First-principles data

We ran DFT (PBEsol) on tetragonal CsLaIr$_{4}$Ge$_{4}$ [P4/nmm, no. 129] and found that its shear modulus G is 35 GPa and its Young's modulus E is 87 GPa.
When monoclinic Hg$_{4}$Ti$_{6}$Ta$_{4}$O$_{25}$ [C2, no. 5] is calculated with r2SCAN+U, the shear modulus G is 45 GPa and the Young's modulus E is 117 GPa.
We ran r2SCAN meta-GGA on tetragonal RbNi$_{12}$CuZn$_{9}$Sb$_{2}$ [P4/mmm, no. 123] and found that its shear modulus G is 42 GPa and its Young's modulus E is 109 GPa.
When MnRuGa2 [I4/mmm] is calculated with r2SCAN meta-GGA, the shear modulus G is 76 GPa and the Young's modulus E is 197 GPa.
When L12 Pt3Cu [Pm-3m] is calculated with r2SCAN meta-GGA, the shear modulus G is 77 GPa and the Young's modulus E is 209 GPa.
When rhombohedral BaMgNi$_{3}$O$_{8}$ [R$\bar{3}$m, no. 166] is calculated with r2SCAN+U, the shear modulus G is 48 GPa and the Young's modulus E is 123 GPa.
When Ba2Ir3O8 [C2/m] is calculated with r2SCAN meta-GGA, the shear modulus G is 34 GPa and the Young's modulus E is 94 GPa.
When rhombohedral Mg$_{3}$HgSe$_{3}$S [R3m, no. 160] is calculated with r2SCAN+rVV10, the shear modulus G is 16 GPa and the Young's modulus E is 45 GPa.